Computed values

Q: What does binary-encounter-Bethe (BEB) theory on G0W0 levels//ωB97X-D3(BJ) give for gaseous Ga(MeCp) (name: (methylcyclopentadienyl)gallium) (remark: not checked against measurements)?
A: The electron-impact total ionization cross section (TICS) at 70 eV is 18.4 Å², the electron-impact total ionization cross section (TICS) at 100 eV is 17.8 Å², the electron-impact total ionization cross section (TICS) at 200 eV is 14.1 Å², the electron-impact total ionization cross section (TICS) at 500 eV is 8.43 Å² and the electron-impact total ionization cross section (TICS) at 1000 eV is 5.20 Å².